DFT results

formula	case	method	remark	Bader atomic charge q(Ge) in the electronic ground state [e]	Bader charge of Ge with the core hole (hole charge included) [e]
unpassivated germanium (100) in the p(2×2) tilted-dimer structure	surface Ge atom (bonded to 3 Ge, and to S of the adsorbate; 0.7 Å below the adsorbate-free surface's top heavy atom) beside reacted SF4 (split into F2S (on Ge) and 2 × F (on Ge)), surface coverage 0.78 nm⁻²	r2SCAN on r2SCAN+rVV10 geometries	other products may be lower	0.16	-0.05